Computed values

Crystal; Symmetry; Method; States at the Fermi level [per eV per atom]
Li3Mn3RhS8; R-3m; r2SCAN; 0.30
Ga3CuHf2; R-3m, No. 166; r2SCAN; 0.51